| Crystal | System | Theory | Remark | Result |
|---|---|---|---|---|
| α-cristobalite SiO$_{2}$(101) slab with single (Q3) silanols at a coverage of 4.9 nm⁻² | Cl atom (in C10H10ClHf; bonded to Hf; accepting 2 H bonds from O) of the adsorbed product of the step O-H* + HfCp2Cl2 → O-Hf(C5H5)2Cl* + HCl, adsorbed at a surface density of 0.61 × 10¹⁴ per cm² | PBEsol ΔSCF on r²SCAN+rVV10 geometries | not checked against measurements; the product may have lower forms | core-level Cl 2p3/2 binding-energy shift (relative to Cl bonded to Hf in gaseous HfCp2Cl2) 0.59 eV |
| hydroxylated monoclinic HfO2(-111), with 2.3 terminal OH and 2.3 bridging OH per nm² | Cl atom (in ClF, which has no bond to the surface; bonded to F) of reacted ClF3 (split into ClF2 (on Hf) and F (on Hf)), coverage 0.76 per nm² | r²SCAN ΔSCF on r²SCAN+rVV10 geometries | not checked against measurements; other products may be lower; less sure, as electrons probably drifted into a level that the hole pulls down | core-level Cl 2p3/2 binding-energy shift (relative to Cl bonded to 3 F in gaseous ClF3) -7.12 eV; final-state (screening) part of the Cl 2p3/2 shift (relative to Cl bonded to 3 F in gaseous ClF3) -2.17 eV |
| bare Mo(110) | Cl atom (bonded to 3 Mo of the surface; one of 3 alike) of reacted MoOCl4 (split into ClMoO (on Mo) and 3 × Cl (on Mo)), coverage 0.89 per nm² | r²SCAN ΔSCF on r²SCAN+rVV10 geometries | not checked against measurements; other products may be lower | core-level Cl 2p3/2 binding-energy shift (relative to Cl bonded to Mo in gaseous MoOCl4, after adding the adsorbate-free surface's work function) -1.84 eV; initial-state part of the Cl 2p3/2 shift (relative to Cl bonded to Mo in gaseous MoOCl4, after adding the adsorbate-free surface's work function) 0.51 eV; final-state (screening) part of the Cl 2p3/2 shift (relative to Cl bonded to Mo in gaseous MoOCl4, after adding the adsorbate-free surface's work function) -2.35 eV |
| H–Si(100)(2×1) with one Si–H bond per dimer atom | Cl atom (bonded to Si of the surface) of reacted GeCl4 (split into Cl3Ge (on Si) and Cl (on Si)), adsorbed at a surface density of 0.85 × 10¹⁴ per cm² | r²SCAN ΔSCF on r²SCAN+rVV10 geometries | not checked against measurements; other products may be lower | core-level Cl 2p3/2 binding-energy shift (relative to Cl bonded to Ge in gaseous GeCl4) -2.65 eV; initial-state part of the Cl 2p3/2 shift (relative to Cl bonded to Ge in gaseous GeCl4) -0.83 eV; final-state (screening) part of the Cl 2p3/2 shift (relative to Cl bonded to Ge in gaseous GeCl4) -1.82 eV |
| bare monoclinic ZrO2(-111) | Cl atom (bonded to Zr of the surface) of reacted Si2Cl6 (split into Cl4Si2 (on O and Zr) and 2 × Cl (on Zr)), coverage 0.75 per nm² | PBEsol ΔSCF on r²SCAN+rVV10 geometries | not checked against measurements; other products may be lower | core-level Cl 2p3/2 binding-energy shift (relative to Cl bonded to Si in gaseous Si2Cl6) -3.35 eV |
| bare amorphous InGaZnO4 | Cl atom (bonded to Si; Cl-Si 2.12 Å; one of 3 alike) of intact adsorbed Si2Cl6, coverage 0.86 per nm² | r²SCAN ΔSCF on r²SCAN+rVV10 geometries | not checked against measurements; one small patch, and a learned potential made the glass; at best metastable, as a reacted form is lower | core-level Cl 2p3/2 binding-energy shift (relative to Cl bonded to Si in gaseous Si2Cl6) -1.48 eV; initial-state part of the Cl 2p3/2 shift (relative to Cl bonded to Si in gaseous Si2Cl6) -0.20 eV; final-state (screening) part of the Cl 2p3/2 shift (relative to Cl bonded to Si in gaseous Si2Cl6) -1.28 eV |
| amorphous Al$_{2}$O$_{3}$ surface with F at an areal density of 7.2 atoms/nm² | Cl atom (bonded to Hf; one of 4 alike) of intact adsorbed HfCl4, adsorbed at a surface density of 0.90 × 10¹⁴ per cm² | PBEsol ΔSCF on r²SCAN+rVV10 geometries | not checked against measurements; one small patch, and a learned potential made the glass; the surface is metastable, as it has a lower form; at best metastable, as a reacted form is lower | core-level Cl 2p3/2 binding-energy shift (relative to Cl bonded to Hf in gaseous HfCl4) -1.55 eV |
| pristine (110) facet of rutile-type TiO$_{2}$ | Cl atom (in ClMoO2; bonded to Mo, and to Ti of the surface) of the adsorbed product of the step MoO2Cl2 → MoO2Cl* + Cl*, adsorbed at a surface density of 0.87 × 10¹⁴ per cm² | PBEsol ΔSCF on r²SCAN+rVV10 geometries | not checked against measurements; the product may have lower forms | core-level Cl 2p3/2 binding-energy shift (relative to Cl bonded to Mo in gaseous MoO2Cl2) -2.16 eV |
| AlN(10-10), with one F on each top Al and one H on each top N | Cl atom (bonded to Hf; one of 4 alike) of intact adsorbed HfCl4, adsorbed at a surface density of 1.08 × 10¹⁴ per cm² | PBEsol ΔSCF on r²SCAN+rVV10 geometries | not checked against measurements | core-level Cl 2p3/2 binding-energy shift (relative to Cl bonded to Hf in gaseous HfCl4) -1.70 eV |
| bare RuAl(110) | Cl atom (bonded to Al and 2 Ru of the surface; one of 2 alike) of reacted NbCl5 (split into Cl3Nb (on Al and Ru) and 2 × Cl (on Al and Ru)), coverage 1.00 per nm² | PBEsol ΔSCF on r²SCAN+rVV10 geometries | not checked against measurements; other products may be lower | core-level Cl 2p3/2 binding-energy shift (relative to Cl bonded to Nb in gaseous NbCl5, the mean over its unlike such atoms, after adding the adsorbate-free surface's work function) -2.11 eV |
| pristine rhodium (111) substrate | Cl atom (in AlCl2; bonded to Al) of reacted AlCl3 (split into AlCl2 (on Rh) and Cl (on Rh)), adsorbed at a surface density of 1.01 × 10¹⁴ per cm² | r²SCAN ΔSCF on r²SCAN+rVV10 geometries | not checked against measurements; other products may be lower | core-level Cl 2p3/2 binding-energy shift (relative to Cl bonded to Al in gaseous AlCl3, after adding the adsorbate-free surface's work function) -2.85 eV; initial-state part of the Cl 2p3/2 shift (relative to Cl bonded to Al in gaseous AlCl3, after adding the adsorbate-free surface's work function) -0.74 eV; final-state (screening) part of the Cl 2p3/2 shift (relative to Cl bonded to Al in gaseous AlCl3, after adding the adsorbate-free surface's work function) -2.11 eV |
| bare Ge(100), with buckled dimers (p(2×2)) | Cl atom (bonded to Hf, and to Ge of the surface) of intact adsorbed HfCl4, coverage 0.78 per nm² | HSE06 ΔSCF on r²SCAN+rVV10 geometries | not checked against measurements | core-level Cl 2p3/2 binding-energy shift (relative to Cl bonded to Hf in gaseous HfCl4) -2.09 eV |